Q: What does MACE-MPA-0 (machine-learned potential) give for TiSSe4O12 [P-1] (remark: without LO-TO splitting)?
A: The highest zone-center phonon is 851 cm-1.

Q: What does LDA give for CdSnZn2Te4 [#82] (remark: doubtful: the gap is so narrow that the bands may be inverted)?
A: The electron effective mass is 0.21 m_e.

Q: What does HSE06 give for Ag2Mo2O7 [P-1] (-1% biaxial strain in the (100) plane)?
A: The electron effective mass is 3.52 m_e.

Q: What does optPBE-vdW give for LiTiCoSn [#216] (remark: without LO-TO splitting)?
A: The highest zone-center phonon is 437 cm-1.

Task: estimate the GW (G0W0@r²SCAN) result for Ga8TeSe4S3 [P3m1] (-2.4% biaxial strain in the (0001) plane).
Answer: theoretical band gap 1.1 eV

Q: What does r²SCAN give for CdLi5 [#189]?
A: The volume is 19 Å³/atom.

Q: What does r²SCAN give for Ti3Mn8Al [#156]?
A: The volume is 12 Å³/atom.

Task: estimate the HSE06 result for PdTe5 [#12] (-1% equibiaxial strain in (001)).
Answer: density of states within about 0.2 eV of the Fermi level 0.096 states/eV per atom

Task: estimate the PET-MAD-S 1.6+D3(BJ) (machine-learned potential) result for CdHg2Zn2Se5 [#160] (ordered, space group R3m, 0% unlike pairs).
Answer: volume 26 Å³/atom

Q: What does vdW-DF-cx give for YFe2Al2 [#139]?
A: The theoretical band gap is 0.0 eV.

Q: What does LDA give for TiNb9 [#123]?
A: The density of states within about 0.2 eV of the Fermi level is 1.672 states/eV per atom.

Task: estimate the PBEsol result for Au2InGa2 [#194] (ε_[0001] = +2%, uniaxial).
Answer: theoretical band gap 0.0 eV

Q: What does r²SCAN give for Sr2Rh4NiP3 [#115] (+2% equibiaxial strain in (100))?
A: The density of states within about 0.2 eV of the Fermi level is 0.562 states/eV per atom, the spin polarisation near the Fermi level is -1.92 % and the largest spin moment on one atom is 0.636 μB.

Q: What does rev-vdW-DF2 give for InSb3S2Te4 [Pm]?
A: The formation energy is -0.2 eV/atom.

Task: estimate the mBEEF result for Ir2AgCu3Al2 [#160] (-1% equibiaxial strain in (0001)).
Answer: density of states within about 0.2 eV of the Fermi level 0.421 states/eV per atom

Task: estimate the r²SCAN+SOC result for Cd6SnSiNF [#216] (remark: doubtful).
Answer: density of states within about 0.2 eV of the Fermi level 0.300 states/eV per atom